Compound & Symmetry & Functional & Result \\
\hline
SrMg4 & I4/m & PET-OMAD-S (machine-learned potential) & modulus of rigidity (Hill average) 13.14 GPa; VRH Young's modulus 33.54 GPa; elastic constant C$_{11}$ 43.57 GPa; elastic constant C$_{12}$ 19.30 GPa; elastic constant C$_{13}$ 15.17 GPa; elastic constant C$_{33}$ 39.46 GPa \\
Ga$_4$GeMg$_2$N$_8$Sn & Amm2, orthorhombic & PET-OMat-S (machine-learned potential) & modulus of rigidity (Hill average) 83.67 GPa; VRH Young's modulus 209.4 GPa; max. Γ phonon freq. (computed cell) 689.1 cm⁻¹; Voigt-Reuss-Hill Poisson ratio ν$_{VRH}$ 0.251; longitudinal wave velocity of the polycrystalline aggregate 6.944 km s⁻¹; aggregate shear-wave velocity V$_S$ 4.003 km s⁻¹ \\
F$_8$Ni$_2$SrZn & Cmmm, orthorhombic & PET-OMat-S (machine-learned potential) & modulus of rigidity (Hill average) 29.84 GPa; VRH Young's modulus 80.12 GPa; Voigt-Reuss-Hill Poisson ratio ν$_{VRH}$ 0.343; longitudinal wave velocity of the polycrystalline aggregate 5.381 km s⁻¹; aggregate shear-wave velocity V$_S$ 2.634 km s⁻¹; Debye temperature Θ$_D$ from the average sound velocity 369.1 K \\
GeK$_2$PbSe$_4$Sn & Cm, monoclinic & MACE-MPA-0 (machine-learned potential) & modulus of rigidity (Hill average) 7.54 GPa; VRH Young's modulus 19.84 GPa; max. Γ phonon freq. (computed cell) 204.3 cm⁻¹; energy relative to the composition-weighted average of K$_2$PbSn$_2$Se$_4$ and K$_2$PbGe$_2$Se$_4$ in their C2/m forms 0.581 meV atom⁻¹; Voigt-Reuss-Hill Poisson ratio ν$_{VRH}$ 0.316; longitudinal wave velocity of the polycrystalline aggregate 2.443 km s⁻¹ \\
N$_4$Ta$_3$Ti$_4$V & I4mm, tetragonal & SevenNet-0 (machine-learned potential) & modulus of rigidity (Hill average) 79.54 GPa; VRH Young's modulus 215.0 GPa; max. Γ phonon freq. (computed cell) 492.4 cm⁻¹; Voigt-Reuss-Hill Poisson ratio ν$_{VRH}$ 0.351; longitudinal wave velocity of the polycrystalline aggregate 6.172 km s⁻¹; aggregate shear-wave velocity V$_S$ 2.955 km s⁻¹ \\
Co$_2$Fe$_3$Ni$_5$ & P2/m, monoclinic & MACE-MPA-0 (machine-learned potential) & modulus of rigidity (Hill average) 99.26 GPa; VRH Young's modulus 255.7 GPa; max. Γ phonon freq. (computed cell) 265.0 cm⁻¹; Voigt-Reuss-Hill Poisson ratio ν$_{VRH}$ 0.288; longitudinal wave velocity of the polycrystalline aggregate 6.247 km s⁻¹; aggregate shear-wave velocity V$_S$ 3.410 km s⁻¹ \\
Ru2Rh3Pt4 & C2/m & PET-MAD-S 1.6 (machine-learned potential) & modulus of rigidity (Hill average) 121.7 GPa; VRH Young's modulus 314.0 GPa; Voigt-Reuss-Hill Poisson ratio ν$_{VRH}$ 0.289; longitudinal wave velocity of the polycrystalline aggregate 4.976 km s⁻¹; aggregate shear-wave velocity V$_S$ 2.708 km s⁻¹; Debye temperature Θ$_D$ from the average sound velocity 370.1 K \\
AcCuF$_6$ & R$\bar{3}$m, rhombohedral & SevenNet-0 (machine-learned potential) & modulus of rigidity (Hill average) 27.33 GPa; VRH Young's modulus 75.16 GPa; elastic constant C$_{11}$ 145.5 GPa; elastic constant C$_{12}$ 78.84 GPa; elastic constant C$_{13}$ 71.80 GPa; elastic constant C$_{33}$ 167.4 GPa \\